| crystal | space group | functional | result |
|---|---|---|---|
| C4KN7Y2 | P2_1/m | r2SCAN | density 2.91 g/cm³; energy above competing phases 83 meV/atom; cohesive energy 6.01 eV/atom |
| M-type gadolinium orthotantalate | - | r2SCAN | density 8.81 g/cm³; energy above competing phases -58 meV/atom; cohesive energy 7.40 eV/atom |
| LiCuO2 | C2/m | r2SCAN+U | density 4.59 g/cm³; energy above competing phases 17 meV/atom |
| Y9Bi5O5 | P4/n | r2SCAN+rVV10 | density 7.29 g/cm³; energy above competing phases -13 meV/atom; cohesive energy 5.82 eV/atom; states at Fermi level 0.25 per eV per atom |
| O19V12 | P-1 | r2SCAN | density 4.86 g/cm³; energy above competing phases 73 meV/atom; cohesive energy 6.14 eV/atom; states at Fermi level 0.13 per eV per atom |
| ReTc3 | P6_3/mmc | r2SCAN | density 13.91 g/cm³; cohesive energy 6.58 eV/atom; states at Fermi level 0.90 per eV per atom |
| Fe12CN2 | P312 | r2SCAN | density 7.31 g/cm³; energy above competing phases 117 meV/atom; cohesive energy 4.82 eV/atom; states at Fermi level 0.75 per eV per atom |
| BC2N | R3m | r2SCAN+rVV10 | density 3.49 g/cm³; energy above competing phases 242 meV/atom; cohesive energy 7.09 eV/atom |